Computed values

(001)-oriented orthorhombic CsO4I surface, 14.4 Å thin film by HSE03+SOC -> theoretical VBM–CBM gap 4.61 eV
(110)-oriented In3CuAu2Y2Ca surface (Amm2), 3.6 Å thin film by HSE -> theoretical VBM–CBM gap 0.00 eV
(110)-oriented Au2IrMg3 surface (P4/mmm), 6.6 Å thin film by HSE03 -> theoretical VBM–CBM gap 0.00 eV
ordered Sr0.8Ca0.2O (I4/m) by WC -> theoretical VBM–CBM gap 3.24 eV
RhSb3Se3S5 (Cm) by HSE06+D3(BJ) -> theoretical VBM–CBM gap 0.00 eV
Hf2S3Se (Pm) by HSE06+D3 -> theoretical VBM–CBM gap 1.58 eV
(010)-oriented La3PSe2 surface (C2/m), 6.4 Å thin film by HSE12s -> theoretical VBM–CBM gap 0.00 eV
Ni2PtMo (I-4m2) by r²SCAN+rVV10 -> theoretical VBM–CBM gap 0.00 eV